HfLa$_{2}$MgO$_{6}$ (R$\bar{3}$, #148), (11$\bar{2}$0) facet, 8.6 Å film | HISS (remark: doubtful: it includes the strain energy of another functional's geometry) | surface formation energy 1.21 J/m2
Nb$_{4}$B$_{2}$SnAs (P$\bar{6}$m2, #187), (11$\bar{2}$0) facet, 6.6 Å film | DFT (r2SCAN) | ⟨d$_{NN}$⟩ 2.338 Å | z$_{max}$ − z$_{min}$ of the slab's atomic positions 5.557 Å | shortest interatomic contact 2.188 Å
MoTi$_{5}$C$_{6}$ (C2/m, #12) | DFT-PBEsol | V/N 9.9 A^3/atom
Al$_{3}$Ga$_{5}$P$_{2}$As$_{6}$ (Pm, #6), neutral Al vacancy ($\mathrm{V_{Al}}$) (site 1 of 3), 32-atom cell | DFT (r2SCAN) | average displacement of first-nearest-neighbor atoms away from the defect site -0.053 Å | largest displacement of a host atom 0.121 Å
Mg2Cd3Se2Te3 (Cm) | HLE17 | calculated max. energy gap near E$_{F}$ 1.822 eV | calculated HOMO-LUMO gap 1.822 eV
Ti$_{4}$LaCa$_{3}$O$_{12}$ (Pm, #6), Hf atom occupying a Ti lattice site ($\mathrm{Hf_{Ti}}$) (site 2 of 2), 1 in 8 | DFT (r2SCAN) (remark: doubtful: two programs disagree under PBEsol) | substitution energy E$_{sub}$ -0.57 eV
In$_{4}$P$_{2}$AsSb (Pm, #6), neutral P vacancy ($\mathrm{V_{P}}$) (site 4 of 4), 32-atom cell | DFT (r2SCAN) | average displacement of first-nearest-neighbor atoms away from the defect site -0.103 Å | largest displacement of a host atom 0.699 Å
AlGa$_{3}$Sc$_{2}$N$_{6}$ (P2/m, #10) | B1WC | calculated max. energy gap near E$_{F}$ 1.549 eV | calculated HOMO-LUMO gap 1.549 eV
TlGdTe$_{2}$ (R$\bar{3}$m, #166) | mBEEF | net magnetic moment μ 1.75 Bohr magnetons per atom
Pt$_{2}$Rh$_{2}$Ti$_{3}$ (C2/m, #12), Fe atom occupying a Pt lattice site ($\mathrm{Fe_{Pt}}$), 1 in 8 | BEEF-vdW | density of states within about 0.4 eV of the Fermi energy 0.824 states/eV per atom
In$_{2}$CuS$_{2}$Se$_{2}$ (C2, #5), neutral Se vacancy ($\mathrm{V_{Se}}$), 35-atom cell, from the pure elements | BEEF-vdW (remark: doubtful: it includes the strain energy of another functional's geometry) | formation energy 0.82 eV
Al$_{2}$B$_{2}$N$_{3}$As (Cm, #8), (0 1 0) facet, 6.6 Å film | HSE12s+SOC | calculated E$_{gap}$ 1.62 eV
Zn$_{2}$CdMg$_{3}$Se$_{6}$ (Cm, #8), P atom occupying a Se lattice site ($\mathrm{P_{Se}}$) (site 2 of 6), 1 in 18 | hybrid DFT (HSE06) | M$_{tot}$ per cell 1 Bohr magnetons | highest spin magnetic moment among all atomic sites 0.438 Bohr magnetons
Pt$_{2}$Sc$_{2}$Mg (P4/mbm, #127) | hybrid DFT (HSE06) | calculated E$_{gap}$ 0.00 eV
TiMn$_{2}$Se$_{4}$ (P1, #1), Sb atom occupying a Se lattice site ($\mathrm{Sb_{Se}}$) (next to 3 Mn and 1 Ti), 1 in 20 | DFT (r2SCAN) | density of states within about 0.4 eV of the Fermi energy 0.355 states/eV per atom | spin polarization near the Fermi level 63.91 % | M$_{tot}$ per cell 48.99 Bohr magnetons | highest spin magnetic moment among all atomic sites 4.447 Bohr magnetons
MgCs$_{4}$P$_{2}$ (R$\bar{3}$m, #166) | DFT-PBEsol | shear modulus (VRH average) 5.53 GPa | Young's modulus E in the Hill approximation 14.54 GPa | C11 22.34 GPa | C12 8.90 GPa | C13 6.43 GPa | C33 30.27 GPa
PtGe$_{2}$ (Pnnm, #58), (1 1 0) facet, 16.9 Å film | HSEsol (remark: doubtful: it includes the strain energy of another functional's geometry) | surface formation energy 1.04 J/m2
AsOF (P21/c), Ge substituting for As, 1 in 8 | DFT (LDA) (remark: doubtful: it includes the strain energy of another functional's geometry) | substitution energy E$_{sub}$ 0.85 eV
AgTi$_{2}$ (I4/mmm, #139), (1 0 1) facet, 8.4 Å film | PET-OMAD-S (machine-learned potential) | surface formation energy 2.04 J/m2
Al$_{2}$Cu$_{4}$Sr$_{3}$ (C2/m, #12), Y atom occupying a Sr lattice site ($\mathrm{Y_{Sr}}$) (15-fold site), 1 in 9 | hybrid DFT (HSE06) | density of states within about 0.4 eV of the Fermi energy 0.400 states/eV per atom
Ga$_{3}$LaMg$_{4}$ (P4/mmm, #123), neutral Ga vacancy ($\mathrm{V_{Ga}}$) (9-fold site), 32-atom cell, from the pure elements | PET-OMAD-S (machine-learned potential) | formation energy 1.26 eV
Ir$_{6}$Nb$_{7}$ (R$\bar{3}$m, #166), (10$\bar{1}$1) facet, 8.9 Å film | DFT-PBEsol | calculated E$_{gap}$ 0.00 eV
Au$_{4}$Si (C222$_{1}$, #20) | DFT (r2SCAN) | a 5.973 Å | lattice constant b 7.816 Å | c-axis lattice parameter 7.854 Å
In$_{4}$RhCa (Pmma, #51), Sn atom occupying an In lattice site ($\mathrm{Sn_{In}}$) (next to 2 Ca, 8 In and 2 Rh), 1 in 16 | hybrid DFT (HSE06) | density of states within about 0.4 eV of the Fermi energy 0.187 states/eV per atom
Ga$_{2}$Cd$_{3}$ZnN$_{2}$O$_{4}$ (P1, #1) | hybrid DFT (HSE06) | calculated E$_{gap}$ 1.63 eV
LuTeH (P$\bar{6}$m2, #187), (11$\bar{2}$0) facet, 3.9 Å film | r²SCAN+D3(BJ)-ATM+SOC | ionisation energy 5.65 eV
In$_{4}$NP$_{3}$ (P3m1, #156), neutral P vacancy ($\mathrm{V_{P}}$) (site 1 of 3), 32-atom cell, from the pure elements | hybrid DFT (HSE06) (remark: doubtful: it includes the strain energy of another functional's geometry) | formation energy 2.30 eV
CrRb$_{2}$H$_{5}$ (P4/mmm, #123), neutral Rb vacancy ($\mathrm{V_{Rb}}$), 32-atom cell, from the pure elements | WC (remark: not the ground state; doubtful: it includes the strain energy of another functional's geometry) | formation energy 3.07 eV
Al$_{8}$Ni$_{4}$Co$_{2}$RuIr (Fmm2, #42) | MS-B86bl (remark: doubtful) | net magnetic moment μ 0.15 Bohr magnetons per atom
chalcopyrite SnZnAs$_{2}$, Na atom occupying a Zn lattice site ($\mathrm{Na_{Zn}}$), 1 in 8 | DFT (LDA) (remark: doubtful) | M$_{tot}$ per cell 0.003 Bohr magnetons | highest spin magnetic moment among all atomic sites 0.000 Bohr magnetons
Au5Ag6Ga, (001) film, about 12 Å thick ({110} on the underlying tetragonal axes) | WC (remark: doubtful) | density of states within about 0.2 eV of the Fermi energy 0.339 states/eV per atom
zinc-blende BeTe, Ir atom occupying a Be lattice site ($\mathrm{Ir_{Be}}$), 1 in 27 | DFT (r2SCAN) (remark: doubtful) | M$_{tot}$ per cell 3 Bohr magnetons | highest spin magnetic moment among all atomic sites 1.382 Bohr magnetons